We ran r2SCAN+D3(BJ) on Cu2ZrSe3 (C2/m) and found that its electron effective mass m* is 0.82 mₑ.

We ran TASK on Sr2P2O7 (C2/m) and found that its electron effective mass m* is 0.53 mₑ.

We ran r²SCAN on CsRb3Pd2Te4 (C2) (remark: doubtful) and found that its electron effective mass m* is 0.51 mₑ.

When Zn2LuSbSO5 (P1) is calculated with r2SCAN+D3(BJ), the electron effective mass m* is 0.28 mₑ.

We ran WC on Co4Nb2Ta2SiGe3 (I-42m) and found that its electron effective mass m* is 0.26 mₑ.

We ran r²SCAN on Pb2BO3Br (P321) and found that its electron effective mass m* is 0.85 mₑ.

We ran HISS+SOC on Ag2KCsO4 (C2) (remark: doubtful) and found that its electron effective mass m* is 1.63 mₑ.

We ran LDA on Zn2HgBeMg2Te6 (C2) and found that its electron effective mass m* is 0.11 mₑ.